Computed values

Within PBEsol, WMoC2 (P-6m2) is found to have a mean atomic volume of 10 Å³ per atom. The (010) surface plane of ordered Sn₀.₅Si₀.₅O₂ (#65) (9.8 Å thick) was studied in PBE, where its ionization energy equals 7.0 eV.